Crystal  Space group  Case  Method  net spin within the atom's Voronoi cell [electrons]  Ns↑ − Ns↓ in the atom's PAW sphere [electrons]  p contribution to the site's PAW-sphere spin magnetisation [electrons]
diamond cubic Si  Fd-3m  interstitial Sc, charge +2, spin 1/2, about C3v symmetry, nucleus: Si with 4 Si at 2.35 Å, 5.97 Å from the atom with the most spin, mean of 3 alike  HSE06  0.006  0.001  0.002